Calculated properties

[r2SCAN] ZrB2 in P6/mmm, H trapped at a vacancy of B (remark: not checked against measurements): log10 of the vacancies per host atom needed to trap half of the H (100 °C) = -26.9, log10 of the vacancies per host atom needed to trap half of the H (400 °C) = -15.3, log10 of the vacancies per host atom needed to trap half of the H (800 °C) = -9.9
[RPBE] Co in Fm-3m, H trapped at a vacancy, ferromagnetic (remark: not checked against measurements): log10 of the vacancies per host atom needed to trap half of the H (100 °C) = -4.4, log10 of the vacancies per host atom needed to trap half of the H (400 °C) = -2.9, log10 of the vacancies per host atom needed to trap half of the H (800 °C) = -2.2
[r2SCAN] Au in Fm-3m, H trapped at a vacancy (remark: not checked against measurements): log10 of the vacancies per host atom needed to trap half of the H (100 °C) = -4.8, log10 of the vacancies per host atom needed to trap half of the H (400 °C) = -2.7, log10 of the vacancies per host atom needed to trap half of the H (800 °C) = -1.6
[r2SCAN] Ni3Al in Pm-3m, H trapped at a vacancy of Al (remark: not checked against measurements; run without spin, though r2SCAN would give the crystal moments; run without spin, though it lies lower with spin): log10 of the vacancies per host atom needed to trap half of the H (100 °C) = -4.2, log10 of the vacancies per host atom needed to trap half of the H (400 °C) = -3.2, log10 of the vacancies per host atom needed to trap half of the H (800 °C) = -2.8